Calculated properties

* VRhGe in F-43m: LAK mean atomic volume 16 Å³ per atom
* MgPd5Se in P4/mmm, same cell size and shape as MgPd5Te: DFT-PBEsol resistivity ρ at 300 K 26 μΩ cm
* YAgTe2 in P-3m1: DFT-HSE06 (remark: without LO-TO splitting) ω_max(Γ) 183 1/cm
* Hf2TiSiC4 in P3m1: DFT-HSE06 mean atomic volume 14 Å³ per atom
* CdHgZn2S4 in Cm, uniaxial strain ∥ [010]: +0.75%: PBEsol+D3(BJ) calculated minimum direct energy gap 0.867 eV
* SiSeS in P21: rVV10 ω_max(Γ) of the simulation cell 532.2 1/cm, ΔE_mix vs. P21/c SiS2 and P21/c SiSe2 5.880 meV atom⁻¹
* Al2BiAsTe4 in P2/m: HISS mean density of states in a window of roughly ±0.4 eV centred on EF 0.374 states/eV per atom
* CuAgB2S4 in I-4, +2.4% biaxial strain in the (100) plane, other dimensions held: DFT-r2SCAN minimum optical phonon frequency ω_min at the Γ point (imaginary modes negative) 63.36 1/cm